[optB88-vdW] Ba3Sr3S2Se4 (space group C2, No. 5): volume = 32.3 Å³ per atom
[DFT (r2SCAN)] stannite Cu2ZnSiTe4 (space group I-42m, No. 121), -1.2% biaxial strain in the (100) plane: lattice constant c = 11.76 Å, density = 5.771 g/cm³, mean distance to the nearest neighbour = 2.560 Å, shortest distance from Te to its first shell of neighbours = 2.544 Å, longest distance from Te to its first shell of neighbours = 2.664 Å, strain normal to the (100) plane = 1.322 %; vs observed: unstrained Cu2ZnSiTe4 (stannite, I-42m): density = 5.77 g/cm³ (300 K, X-ray); unstrained Cu2ZnSiTe4 (tetragonal, I-42m): a = 5.961, c = 11.789 Å
[DFT (r2SCAN)] Be2HgZn3O6 (space group P3m1): volume = 10.7 Å³ per atom
[HSE06+BSE] Na3HF2 (space group Immm, No. 71): binding energy of the lowest direct exciton = 1.951 eV, energy of the lowest bright exciton = 4.837 eV, refractive index at 589 nm with excitons = 1.621
[DFT (PBEsol)] ZrRuS (space group F-43m, No. 216): formation energy = -0.68 eV per atom
[DFT (r2SCAN)] Rb2TeO2F4 (space group I4/m, No. 87): lowest optical phonon at the zone centre (negative if imaginary) = 59.61 cm⁻¹, mean electronic relative permittivity = 2.115, long-wavelength refractive index (mean over directions) = 1.454, birefringence (extraordinary less ordinary index) = 0.044
[r2SCAN+rVV10+SOC] TaW2Nb (space group C2/m, No. 12): volume = 16.6 Å³ per atom
[hybrid DFT (HSE06)] VTa4NbC6 (space group P-3m1, No. 164): formation energy = -0.69 eV per atom
[HSEsol] NbVFe (space group Imma, No. 74): lowest optical phonon at the zone centre (negative if imaginary) = 84.37 cm⁻¹
[r2SCANh] ZnAlSbS (space group R3m): theoretical smallest direct gap = 0.714 eV
[SCAN+rVV10] NiGe (space group Pmmn), on the lattice of NiSi: theoretical band gap = 0.00 eV
[hybrid DFT (HSE06)] LiMgPtP (space group F-43m, No. 216): density of states within about 0.2 eV of the Fermi level = 0.081 states/eV per atom
[DFT-LDA] CuAuCdSiTe4 (space group I-4, No. 82): formation energy = -0.11 eV per atom
[HSE12s] Zr2TaCN (space group C2), on the lattice of Zr2VCN: density of states within about 0.2 eV of the Fermi level = 0.254 states/eV per atom
[DFT (r2SCAN)] Ta6VCr2Co3 (space group Immm, No. 71) (remark: doubtful): lattice constant a = 4.356 Å, lattice constant b = 6.157 Å, lattice constant c = 13.08 Å, density = 13.41 g/cm³, mean distance to the nearest neighbour = 2.656 Å
[AM05] wurtzite MgSe (space group P63mc), -0.75% biaxial strain in the (11-20) plane: theoretical band gap = 2.65 eV; vs observed: unstrained MgSe (zinc blende, F-43m): band gap = 4.05 eV (300 K)